Simulation summary

Within r²SCAN+rVV10, the removal of one surface atom as SiH4(g) on Si(111) with a full top-site H termination (one H per top Si atom) after adsorbing 5.2 H per nm² (in-plane supercell area: 1.15 nm2) (remark: not checked against measurements; a rebuilt layer, which a real surface needn't reach; an upper bound) is found to have an E_removal (easiest site found, any ligands from the surface) of 2.44 eV.

The removal of one surface atom as Cu(g) on Cu(110) surface carrying 1.4 adsorbed fluorine atoms per nm², with no termination before adsorption (in-plane supercell area: 0.72 nm2) was studied in RPBE//r²SCAN+rVV10 (remark: not checked against measurements; an upper bound), where its E_removal (easiest site found, any ligands from the surface) equals 3.43 eV.

The removal of one surface atom as ZnBr2(g) on initially bare wurtzite ZnO(10-10) after O → 2 Br substitution of 1.5 O per nm² (in-plane supercell area: 1.34 nm2) was studied in r²SCAN+rVV10 (remark: not checked against measurements; an upper bound), where its E_removal (easiest site found, any ligands from the surface) equals 3.88 eV.

The removal of one surface atom as GeI(g) on Si₀.₅Ge₀.₅(100)-(2×1) surface with one H on each dimer atom, after I has replaced 1.6 H per nm² (in-plane supercell area: 1.23 nm2) was studied in HSE06//r²SCAN+rVV10 (remark: not checked against measurements; an upper bound; one random arrangement of the alloy), where its E_removal (easiest site found, any ligands from the surface) equals 5.09 eV.

The removal of one surface atom as NO(g) on TiN(100), starting from the clean surface, with 1.4 N per nm² each exchanged for 2 O (in-plane supercell area: 0.71 nm2) was studied in RPBE//r²SCAN+rVV10 (remark: not checked against measurements; a rebuilt layer, which a real surface needn't reach; an upper bound), where its E_removal (easiest site found, any ligands from the surface) equals 6.63 eV.

The removal of one surface atom as AlF3(g) on restructured surface of fluorine-containing amorphous Al₂O₃ following uptake of 5.4 HF per nm² (in-plane supercell area: 1.11 nm2) was studied in RPBE//r²SCAN+rVV10 (remark: not checked against measurements; a rebuilt layer, which a real surface needn't reach; an upper bound; one patch of a glass that a learned potential made), where its E_removal (easiest site found, any ligands from the surface) equals 1.93 eV.

Within rev-vdW-DF2//r²SCAN+rVV10, the removal of one surface atom as Ru(g) on Ru(0001) surface carrying 11.9 adsorbed sulfur atoms per nm², with no termination before adsorption (in-plane supercell area: 0.76 nm2) (remark: not checked against measurements; a rebuilt layer, which a real surface needn't reach; an upper bound) is found to have an E_removal (easiest site found, any ligands from the surface) of 7.59 eV.

Within RPBE//r²SCAN+rVV10, the removal of one surface atom as AlF3(g) on initially bare AlN(10-10), after adsorbing 19.4 F per nm² (0.93 nm² cell) (remark: not checked against measurements; a rebuilt layer, which a real surface needn't reach; an upper bound) is found to have an E_removal (easiest site found, any ligands from the surface) of 1.31 eV.

Within rev-vdW-DF2//r²SCAN+rVV10, the removal of one surface atom as InCl3(g) on hydroxylated bixbyite In2O3(111), with 3.4 bridging OH per nm², after adsorbing 2.3 HCl per nm² (1.78 nm² cell) (remark: not checked against measurements; a rebuilt layer, which a real surface needn't reach; an upper bound) is found to have an E_removal (easiest site found, any ligands from the surface) of 5.33 eV.

Within RPBE//r²SCAN+rVV10, the removal of one surface atom as InCl3(g) on amorphous InGaZnO₄ with 6.0 oxygen atoms per nm² of its clean surface exchanged for chlorine at 2 Cl per O (in-plane supercell area: 1.16 nm2) (remark: not checked against measurements; a rebuilt layer, which a real surface needn't reach; an upper bound; one patch of a glass that a learned potential made) is found to have an E_removal (easiest site found, any ligands from the surface) of -0.03 eV.

The removal of one surface atom as Mo(g) on Mo(100) surface carrying 1.3 adsorbed sulfur atoms per nm², with no termination before adsorption (in-plane supercell area: 0.79 nm2) was studied in r²SCAN+rVV10 (remark: not checked against measurements; a rebuilt layer, which a real surface needn't reach; an upper bound; r2SCAN+rVV10's magnetism here may be an artefact), where its E_removal (easiest site found, any ligands from the surface) equals 6.35 eV.

The removal of one surface atom as PtO2(g) on Pt(111) surface carrying 15.0 adsorbed oxygen atoms per nm², with no termination before adsorption (in-plane supercell area: 0.80 nm2) was studied in RPBE//r²SCAN+rVV10 (remark: not checked against measurements; a rebuilt layer, which a real surface needn't reach; an upper bound), where its E_removal (easiest site found, any ligands from the surface) equals 1.98 eV.